Crystal; Case; Method; Remark; Lattice constant a [Å]; Lattice constant b [Å]; Lattice constant c [Å]; Volume per formula unit [Å³]
superlattice built from repeated rutile TiO2/HfO2 (001) bilayers; alternating blocks of 2 and 1 cation planes, no applied stress, P42/mnm, directions indexed on the ideal rutile cell, taking a ≤ b; DFT-LDA; "not checked against measurements; the rutile cell can't hold a distortion that may lower it; functionals give different space groups"; 4.632; 4.632; 3.012; 32.31